Computed values

Compound; Case; Functional; Remark; E_seg at the most favorable segregation site, relative to a substitutional site in bulk Mo (negative if bound) [eV]
grain-boundary Ge in bcc Mo, S3 (112)[1-10] symmetric tilt boundary; one solute atom per 0.73 nm²; RPBE; the same calculation in r2SCAN missed its lab check; -0.24